{"compound": "clean Rh(111)", "system": "surface Rh atom (bonded to 9 Rh, and to 2 C of the adsorbate; 0.2 Å above the adsorbate-free surface's top heavy atom) beside intact adsorbed RuCp2, coverage 1.01 per nm²", "method": "RPBE ΔSCF on r2SCAN+rVV10 geometries", "remark": "its lab check passed, but had no case like this; partly dissociated, with a bond stretched by over 18%; at best metastable, as a reacted form is lower", "Rh 3d5/2 core-level binding energy (CLBE, Fermi-level reference, aligned to one measured peak) [eV]": 307.13, "Rh 3d5/2 relative binding energy (substrate line set to zero) [eV]": -0.09}